First-principles data

At the DFT (PBE) level, a neutral vacant zinc site (VZn) (site 1 of 3) in magnesium cadmium zinc selenide Mg₂CdZn₃Se₆ (P3m1, trigonal) (36-atom cell, from the pure elements) (remark: doubtful: it includes the strain energy of another functional's geometry) shows an E_form of 3.2 eV.
At the DFT-LDA level, a neutral Mo vacancy (site 2 of 2) in Ta2Mo2CN3 (P3m1) (32-atom cell, from the pure elements) (remark: doubtful: it includes the strain energy of another functional's geometry) shows an E_form of 1.6 eV.
At the DFT (PBEsol) level, a neutral germanium-on-phosphorus antisite (GeP) in GeP₃ (germanium triphosphide) (R3̄m, rhombohedral) (32-atom cell, Ge-rich) shows an E_form of 0.3 eV.
At the DFT (PBE) level, a neutral In vacancy in Cu2InAlSe4 (I-4) (32-atom cell, from the pure elements) shows an E_form of 2.3 eV.
At the TPSS level, a neutral vacant silicon site (VSi) in stannite Cu₂CoSiS₄ (32-atom cell, from the pure elements) (remark: not the ground state; doubtful: it includes the strain energy of another functional's geometry) shows an E_form of 3.2 eV.
According to rev-vdW-DF2, a neutral vacant sulfur site (VS) (site 3 of 3) in ordered MoS₁.₅Te₀.₅ (P3m1, trigonal) (24-atom cell, from the pure elements) has an E_form of 3.5 eV.
At the PET-MAD-S 1.6 (machine-learned potential) level, a neutral Sb vacancy (next to 3 Al and 1 Ga) in Ga2AlSb3 (P3m1) (24-atom cell, from the pure elements) shows an E_form of 3.6 eV.
According to MACE-MPA-0 (machine-learned potential), a neutral vacant oxygen site (VO) (site 5 of 8) in Ga₃AlGeO₈ (Cm, monoclinic) (26-atom cell, from the pure elements) has an E_form of 6.1 eV.
At the r2SCAN+D3(BJ) level, a neutral selenium-on-gallium antisite (SeGa) (site 2 of 2) in γ-gallium monoselenide (R3m, rhombohedral) (28-atom cell, Se-rich) (remark: doubtful: it includes the strain energy of another functional's geometry) shows an E_form of 1.9 eV.
At the DFT-LDA level, a neutral carbon-on-silicon antisite (CSi) in ordered Sn₀.₂Si₀.₈C (I4̄, tetragonal) (40-atom cell, from the pure elements) (remark: doubtful: it includes the strain energy of another functional's geometry) shows an E_form of 4.1 eV.
According to MACE-MPA-0 (machine-learned potential), a neutral vacant indium site (VIn) (site 3 of 3) in ordered In₀.₅Ga₀.₅As (P3m1, trigonal) (36-atom cell, from the pure elements) has an E_form of 2.3 eV.
According to r2SCAN meta-GGA, a neutral vacant lead site (VPb) (site 2 of 2) in lead tin titanium oxide Pb₂SnTiO₆ (R3m, rhombohedral) (30-atom cell, from the pure elements) (remark: doubtful: it includes the strain energy of another functional's geometry) has an E_form of 5.6 eV.
According to DFT (PBEsol), a neutral Zn vacancy (site 3 of 3) in MgZn5O6 (R3) (24-atom cell, from the pure elements) has an E_form of 5.7 eV.
According to PET-OMat-S (machine-learned potential), a neutral selenium-on-hafnium antisite (SeHf) in HfSiSe (hafnium silicon selenide) (Pmmn, orthorhombic) (under -1% of biaxial strain in the (100) plane, 24-atom cell, from the pure elements) has an E_form of 4.1 eV.
At the MACE-MPA-0 (machine-learned potential) level, a neutral barium-on-zirconium antisite (BaZr) in cubic barium zirconium oxide (Pm3̄m, cubic) (40-atom cell, from the pure elements) shows an E_form of 8.7 eV.
At the DFT (PBE) level, a neutral vacant platinum site (VPt) (next to 6 Ni, 2 Pt and 4 Sb) in platinum nickel antimonide Pt₃Ni₃Sb₂ (P4̄m2, tetragonal) (32-atom cell, from the pure elements) (remark: doubtful: it includes the strain energy of another functional's geometry) shows an E_form of 0.2 eV.
According to r2SCAN meta-GGA, a neutral vacant aluminum site (VAl) (site 1 of 5) in intermetallic CuAl₇ (P2/m, monoclinic) (32-atom cell, Cu-rich) (remark: doubtful) has an E_form of 0.7 eV.
According to DFT (PBEsol), a neutral Sb-on-P antisite in In2PSb (R3m) (28-atom cell, from the pure elements) has an E_form of 0.1 eV.
According to MACE-MPA-0 (machine-learned potential), a neutral silver-on-tungsten antisite (AgW) (site 2 of 2) in intermetallic W₃Ag (P2/m, monoclinic) (24-atom cell, Ag-rich) has an E_form of 1.8 eV.
At the DFT (PBEsol) level, a neutral hydrogen interstitial (Hᵢ) in B2 ZrRu (32-atom cell, Zr-rich) shows an E_form of 0.0 eV.
According to DFT (PBE), a neutral vacant nitrogen site (VN) (site 2 of 2) in β-trisilicon tetranitride (28-atom cell, Si-rich) has an E_form of 3.7 eV.
At the DFT (PBEsol) level, a neutral Ga-on-Li antisite (8-fold site) in Li2Ga (Cmcm) (36-atom cell, Ga-rich) shows an E_form of -0.3 eV.
At the WC level, neutral interstitial selenium (Seᵢ) in trigonal elemental selenium (P3₂21, trigonal) (27-atom cell, from the pure elements) (remark: doubtful: it includes the strain energy of another functional's geometry) shows an E_form of 2.0 eV.
According to DFT (PBEsol), a neutral Al vacancy (site 2 of 2) in AlF3 (Cmcm) (24-atom cell, F-rich) has an E_form of 3.6 eV.
According to SevenNet-l3i5 (machine-learned potential), neutral interstitial indium (Inᵢ) in indium gallium oxide InGaO₃ (R3̄, rhombohedral) (40-atom cell, from the pure elements) has an E_form of 5.6 eV.
According to DFT (PBEsol), a neutral sulfur-on-selenium antisite (SSe) (site 2 of 2) in Hg₆SSe₂Te₃ (P3m1, trigonal) (36-atom cell, from the pure elements) has an E_form of 0.1 eV.
According to PET-MAD-S 1.6 (machine-learned potential), a neutral vacant germanium site (VGe) (site 2 of 3) in Ge₃Bi₂Te₆ (Cm, monoclinic) (33-atom cell, from the pure elements) (remark: doubtful: it includes the strain energy of another functional's geometry) has an E_form of 0.8 eV.
At the PBE+D3(BJ) level, a neutral selenium-on-tellurium antisite (SeTe) in ordered In₀.₅Ga₀.₅Se₀.₇₅Te₀.₂₅ (P3m1, trigonal) (32-atom cell, from the pure elements) shows an E_form of -0.7 eV.
According to DFT (PBEsol), a neutral vacant boron site (VB) in tungsten molybdenum boride WMoB (P3m1, trigonal) (27-atom cell, from the pure elements) has an E_form of 2.2 eV.
According to DFT (PBEsol), a neutral oxygen interstitial (Oᵢ) in alpha-titanium (P6₃/mmc, hexagonal) (36-atom cell, from the pure elements) has an E_form of -5.9 eV.
According to DFT (PBE), a neutral Pt-on-Ti antisite in half-Heusler TiPtGe (F-43m) (24-atom cell, from the pure elements) has an E_form of 3.8 eV.
At the DFT-LDA level, a neutral Te-on-Se antisite in Bi2Te2Se (R3m) (35-atom cell, from the pure elements) (remark: doubtful: it includes the strain energy of another functional's geometry) shows an E_form of 0.2 eV.